| crystal | case | theory | remark | quadrupole coupling C_Q of ¹⁷O [MHz] |
|---|---|---|---|---|
| amorphous In-Ga-Zn oxide (In:Ga:Zn = 10:1:1) | O atom (bonded to 3 In at 2.02 to 2.09 Å), defect-free, quenched sample 4 | r²SCAN with semicore states | such values missed their lab check; a learned potential made the glass | 4.83 |